First-principles data

AlInCu2O4 in Pmma, Pb_Cu center (site 1 of 2), 1 in every 8 substituted by r2SCAN → ΔE_sub 1.23 eV
rhombohedral BaBiO3 in R-3, Pd substituting for Bi (site 2 of 2), 1 in 8 by r2SCAN → ΔE_sub 1.68 eV